Simulation summary

r²SCAN gives substitutional Cu on the Al sublattice at the Σ9 (221)/[1-10] STGB in CsCl-type NiAl (one impurity atom per 0.74 nm²) (remark: not checked against measurements) a lowest segregation energy, referenced to a substitutional site in bulk NiAl (negative values favour segregation) of -0.12 eV.